Calculated properties

Calculations on NbPdPt (Pmmm) with r2SCAN meta-GGA yield an unscreened free-electron (Drude) plasma energy of 6.06 eV, a minimum unscreened plasma energy over polarizations of 3.94 eV, a lowest bulk plasmon energy of 11.62 eV, an opaque-surface solar absorptance α_sol of 40 %, a fraction of daylight transmitted by a 10-nm-thick film of 19 % and a spectral width of the indefinite-permittivity range of 0.00 eV. Calculations on C2Hf4NZn (#166) with r2SCAN meta-GGA yield an unscreened free-electron (Drude) plasma energy of 3.13 eV, a minimum unscreened plasma energy over polarizations of 2.55 eV, a lowest bulk plasmon energy of 17.46 eV, an opaque-surface solar absorptance α_sol of 50 %, a fraction of daylight transmitted by a 10-nm-thick film of 29 % and a spectral width of the indefinite-permittivity range of 0.00 eV. Calculations on Nb3Rh4Zn (#51) with r2SCAN meta-GGA yield an unscreened free-electron (Drude) plasma energy of 3.30 eV, a lowest bulk plasmon energy of 11.70 eV, a plasmonic FOM (−Re ε/Im ε) at 633 nm of 0.01, an opaque-surface solar absorptance α_sol of 36 %, a fraction of daylight transmitted by a 10-nm-thick film of 15 % and a spectral width of the indefinite-permittivity range of 0.00 eV. With r2SCAN meta-GGA, we obtain for Ag4Al3Mg (#12) an unscreened free-electron (Drude) plasma energy of 5.82 eV, a minimum unscreened plasma energy over polarizations of 4.74 eV, a lowest bulk plasmon energy of 11.99 eV, a plasmonic FOM (−Re ε/Im ε) at 633 nm of 0.30, an opaque-surface solar absorptance α_sol of 30 % and a fraction of daylight transmitted by a 10-nm-thick film of 14 %. With r2SCAN meta-GGA, we obtain for Ag8AuIn2 (#12) an unscreened free-electron (Drude) plasma energy of 7.29 eV, a minimum unscreened plasma energy over polarizations of 7.08 eV, a plasmonic FOM (−Re ε/Im ε) at 633 nm of 1.7, an opaque-surface solar absorptance α_sol of 17 %, a fraction of daylight transmitted by a 10-nm-thick film of 33 % and a spectral width of the indefinite-permittivity range of 0.00 eV. Calculations on MgPd14Bi (P4/mmm) with r2SCAN meta-GGA yield an unscreened free-electron (Drude) plasma energy of 3.64 eV, a minimum unscreened plasma energy over polarizations of 3.30 eV, a plasmonic FOM (−Re ε/Im ε) at 633 nm of 0.60, an opaque-surface solar absorptance α_sol of 31 %, a fraction of daylight transmitted by a 10-nm-thick film of 24 % and a spectral width of the indefinite-permittivity range of 0.00 eV. Calculations on Ga2Y3Zn (#164) with r2SCAN meta-GGA yield an unscreened free-electron (Drude) plasma energy of 3.20 eV, a minimum unscreened plasma energy over polarizations of 3.14 eV, a lowest bulk plasmon energy of 13.45 eV, an opaque-surface solar absorptance α_sol of 43 %, a fraction of daylight transmitted by a 10-nm-thick film of 17 % and a spectral width of the indefinite-permittivity range of 0.00 eV. With r2SCAN meta-GGA, we obtain for RuPt (R-3m) an unscreened free-electron (Drude) plasma energy of 7.86 eV, a minimum unscreened plasma energy over polarizations of 5.11 eV, a plasmonic FOM (−Re ε/Im ε) at 633 nm of 1.0, an opaque-surface solar absorptance α_sol of 20 %, a fraction of daylight transmitted by a 10-nm-thick film of 10 % and a spectral width of the indefinite-permittivity range of 0.00 eV. Calculations on IrPdTa2 (#123) with r2SCAN meta-GGA yield an unscreened free-electron (Drude) plasma energy of 6.34 eV, a minimum unscreened plasma energy over polarizations of 5.43 eV, a lowest bulk plasmon energy of 14.65 eV, a plasmonic FOM (−Re ε/Im ε) at 633 nm of 0.11, an opaque-surface solar absorptance α_sol of 38 % and a fraction of daylight transmitted by a 10-nm-thick film of 19 %. Calculations on Co8W (#139) with r2SCAN meta-GGA yield an unscreened free-electron (Drude) plasma energy of 4.22 eV, a minimum unscreened plasma energy over polarizations of 3.69 eV, a lowest bulk plasmon energy of 12.92 eV, a plasmonic FOM (−Re ε/Im ε) at 633 nm of 0.06, an opaque-surface solar absorptance α_sol of 35 % and a fraction of daylight transmitted by a 10-nm-thick film of 15 %. Calculations on CaNRh (#123) with r2SCAN meta-GGA yield an unscreened free-electron (Drude) plasma energy of 5.96 eV, a minimum unscreened plasma energy over polarizations of 2.59 eV, a lowest bulk plasmon energy of 4.41 eV, a transparency bandwidth above the plasmon resonance of 0.00 eV, a plasmonic FOM (−Re ε/Im ε) at 633 nm of 0.44 and an opaque-surface solar absorptance α_sol of 41 %. Calculations on As2AuCa2Pd (#187) with r2SCAN meta-GGA yield an unscreened free-electron (Drude) plasma energy of 3.91 eV, a minimum unscreened plasma energy over polarizations of 0.54 eV, a lowest bulk plasmon energy of 13.19 eV, an interband transition threshold of 0.55 eV, an opaque-surface solar absorptance α_sol of 55 % and a fraction of daylight transmitted by a 10-nm-thick film of 36 %. With r2SCAN meta-GGA, we obtain for AgZn (I41/amd) an unscreened free-electron (Drude) plasma energy of 8.43 eV, a minimum unscreened plasma energy over polarizations of 6.59 eV, a lowest bulk plasmon energy of 8.96 eV, a plasmonic FOM (−Re ε/Im ε) at 633 nm of 1.5, an opaque-surface solar absorptance α_sol of 20 % and a fraction of daylight transmitted by a 10-nm-thick film of 28 %. With r2SCAN meta-GGA, we obtain for ZnIn5S8 (F-43m) an unscreened free-electron (Drude) plasma energy of 2.91 eV, a lowest bulk plasmon energy of 1.19 eV, a transparency bandwidth above the plasmon resonance of 1.83 eV, an opaque-surface solar absorptance α_sol of 72 %, a fraction of daylight transmitted by a 10-nm-thick film of 91 % and an avg. Im ε_inter for λ from 800 to 2500 nm of 0.59. Calculations on Ca7Mg (#225) with r2SCAN meta-GGA yield an unscreened free-electron (Drude) plasma energy of 4.12 eV, a lowest bulk plasmon energy of 4.24 eV, a transparency bandwidth above the plasmon resonance of 0.00 eV, a plasmonic FOM (−Re ε/Im ε) at 633 nm of 2.2, an opaque-surface solar absorptance α_sol of 24 % and a fraction of daylight transmitted by a 10-nm-thick film of 62 %. Calculations on Cu4NiZr (#216) with r2SCAN meta-GGA yield an unscreened free-electron (Drude) plasma energy of 2.81 eV, a lowest bulk plasmon energy of 9.37 eV, a plasmonic FOM (−Re ε/Im ε) at 633 nm of 0.27, an opaque-surface solar absorptance α_sol of 39 %, a fraction of daylight transmitted by a 10-nm-thick film of 22 % and an avg. Im ε_inter for λ from 800 to 2500 nm of 44.